{"formula": "θ-Al2O3", "sg": "C2/m", "case": "Hf on Al's site next to a vacancy of O, charge 0, spin 1/2, on the Al site with 6 O at a mean 1.93 Å and the O site with 3 Al at a mean 1.79 Å, about Cs symmetry, nucleus: O with 2 Al at 1.75 to 1.89 Å and 1 Hf at 2.07 Å, 2.07 Å from the atom with the most spin, mean of 2 alike", "xc": "r²SCAN on HSE06 geometries", "remark": "the sign means little, as η is near 1", "quadrupole coupling eQVzz/h of ¹⁷O [MHz]": -2.24}
{"formula": "α-cristobalite SiO2(101) with 4.9 single silanols per nm²", "case": "O atom (bonded to C and Hf; one of 4 alike) of intact adsorbed Hf(OEt)4, coverage 0.61 per nm²", "xc": "PBEsol ΔSCF on r²SCAN+rVV10 geometries", "remark": "not checked against measurements; at best metastable, as a reacted form is lower", "core-level O 1s binding-energy shift (relative to O bonded to C and Hf in gaseous Hf(OEt)4, a mean over 4 such atoms) [eV]": -0.06}
{"formula": "gas-phase oxygen transfer WCp2 + N2O → WOCp2 + N2", "xc": "ωB97X-D3(BJ)", "reaction entropy at 298 K and 1 bar [J/(mol K)]": -7.0, "zero-point contribution to the reaction enthalpy [kJ/mol]": 0.4}
{"formula": "loss of H⁺ from [Ca(C6H5O2)(H2O)5]⁺ with uptake of H2O, giving neutral [Ca(C6H4O2)(H2O)6] in aqueous solution", "case": "ligand, in any protonation state: catecholate", "xc": "LC-ωPBE-D3(BJ)/SMD//B3LYP-D4 with no outer waters and a literature proton hydration energy", "remark": "the same calculation in ωB97M-V/SMD missed its lab check; the method's mean absolute error on like measurements is 4.1 log units", "pKa at 25 °C": 16.0}
{"formula": "V_O near the interface of m-HfO2 (001) over amorphous SiO2", "case": "2.6 Å into the monoclinic HfO2 from interface 2, total charge +1, reaction: H in the O vacancy → the vacancy + H on a nearby anion", "xc": "HISS", "remark": "one path at one site in one model; not checked against measurements", "forward barrier [eV]": 3.66, "reverse barrier [eV]": 0.51, "reaction energy (final less initial state) [eV]": 3.15}
{"formula": "amorphous sp²-bonded BN", "case": "reaction B-N + H2S → B-SH + H-N of one molecule with one B-N bond, at the bond with the lowest transition state found", "xc": "r²SCAN+rVV10", "remark": "barely checked against measurements; the glass is a bond-switching model; probably about 0.2 eV too low, to judge by coupled cluster on molecules", "activation barrier (from the molecule's lowest state beside the bond) [eV]": 0.64}
{"formula": "clean W(110) single-crystal surface", "case": "ordered monolayer of the carboxylic acid C13H26O2 (R-COOH → RCOO* + ½ H2, R = dodecyl), 4.72 molecules per nm², 1 per cell", "xc": "r²SCAN+rVV10 on rev-vdW-DF2 geometries", "remark": "this kind of calculation missed its lab check; such changes were mostly too negative; a carboxylate has bent over, and binds through its carbon too", "change in work function on coating [eV]": -1.30}
{"formula": "amorphous Ga-Zn oxide (Ga:Zn = 1:5)", "case": "Zn atom (neighbours O at 1.82, 1.87 and 2.02 Å; nearest metal Ga at 2.86 Å; 2.08 Å from the defect) at an O vacancy with one H 2.4 Å away (charge 0; as H on metal; the missing O was bonded to 1 Ga and 3 Zn; the metals nearest to the vacant site are Ga at 1.7 Å, Zn at 2.1 Å, Zn at 2.1 Å, Zn at 2.5 Å and Ga at 3.2 Å)", "xc": "DFT (r2SCAN)", "remark": "a learned potential made the glass; this form is never the stable one in HSE06", "net s spin on the atom (in its PAW sphere) [electrons]": -0.002, "net p spin on the atom (in its PAW sphere) [electrons]": 0.009, "net d spin on the atom (in its PAW sphere) [electrons]": 0.014}